Computed values

According to r²SCAN, CoRuAlSi (space group Pmma) has a net magnetic moment of 0.00 μB per atom.

At the r²SCAN level, Pd3Pt5Au4 (space group Pmmm) (remark: the magnetic order is undecided) shows a net magnetic moment of 0.09 μB per atom.

According to r2SCAN0, Ba₁₆AuZr₃O₂₄ (space group P1̄) (remark: the magnetic order is undecided) has a net magnetic moment of 0.02 μB per atom.

According to r2SCAN+rVV10, PtSbTe₄ (space group P2/m) has a net magnetic moment of 0.00 μB per atom.

At the HSE06 level, Pb₁₂HgZr₁₁O₃₆ (space group P1) shows a net magnetic moment of 0.00 μB per atom.

According to r²SCAN, Ba₅Nb₃O₁₃ (space group P3̄) has a net magnetic moment of 0.00 μB per atom.

According to PBEsol, Zr₇AgGa₂ (space group P4/mmm) has a net magnetic moment of 0.00 μB per atom.

According to r²SCAN, NiAu₂₆HgTl₁₄As₄P₂₄ (space group Pm) has a net magnetic moment of 0.00 μB per atom.

According to vdW-DF-cx, Bi₂₆ThSe₁₉S₃ (space group R3) has a net magnetic moment of 0.00 μB per atom.

According to r²SCAN, RaMgSi (space group P4/nmm) has a net magnetic moment of 0.00 μB per atom.

According to r²SCAN, Zr₆CO (space group R32) has a net magnetic moment of 0.00 μB per atom.

According to r2SCAN+rVV10, LiBiTiO₄ (space group P2/c) has a net magnetic moment of 0.00 μB per atom.

According to r2SCAN+U, La₄Ni₂O₉ (space group P4₂/nnm) (remark: the magnetic order is undecided) has a net magnetic moment of 0.13 μB per atom.

At the r²SCAN level, Sc₁₆Hf₁₅WN₃₂ (space group R3̄m) shows a net magnetic moment of 0.00 μB per atom.

According to r2SCANh, Si₁₆C₁₅N (space group Cm) has a net magnetic moment of 0.00 μB per atom.

According to r2SCAN+rVV10, TaWN (space group P4/nmm) has a net magnetic moment of 0.00 μB per atom.

At the r2SCAN+rVV10 level, KV₂Mo₂O₈(AsO₄) (space group P2₁2₁2₁) shows a net magnetic moment of 0.00 μB per atom.

At the r²SCAN level, strontium iodate (Sr(IO₃)₂) (space group Pa3̄) shows a net magnetic moment of 0.00 μB per atom.

At the r²SCAN level, thallium(I) orthovanadate (Tl₃VO₄) (space group Imm2) shows a net magnetic moment of 0.00 μB per atom.

At the r²SCAN level, Nb₅Au₂ (space group I4/mmm) shows a net magnetic moment of 0.00 μB per atom.

At the r2SCAN+rVV10 level, Ag₁₂Ti₅SnS₁₈ (space group P2₁) shows a net magnetic moment of 0.00 μB per atom.

At the r2SCAN+rVV10 level, TlMoSe₂ (space group P6₃/mmc) shows a net magnetic moment of 0.00 μB per atom.

According to r²SCAN, NiPd₃Pt₂ (space group P4/mmm) has a net magnetic moment of 0.46 μB per atom.

At the r²SCAN level, Na₃TlLa₄Se₈ (space group R3̄m) shows a net magnetic moment of 0.00 μB per atom.